{"formula": "deprotonation of [TiO(HPO4)(H2O)4] to [Ti(HPO4)(OH)3(H2O)2]⁻ and H⁺ in aqueous solution", "case": "ligand, in any protonation state: phosphate", "xc": "LC-ωPBE-D3(BJ)/SMD//B3LYP-D4 with no outer waters and a literature proton hydration energy", "remark": "the same calculation in ωB97M-V/SMD missed its lab check; the method's mean absolute error on like measurements is 4.1 log units", "−log₁₀ K_a (T = 25 °C)": 2.4}
{"formula": "the reaction SiF3* → SiF2* + F* on Si-terminated Mo3Si(110)", "xc": "r²SCAN+rVV10//rev-vdW-DF2", "remark": "the same calculation in rev-vdW-DF2 missed its lab check", "activation energy (E_a) relative to the adsorbed reactant state [eV]": 0.52}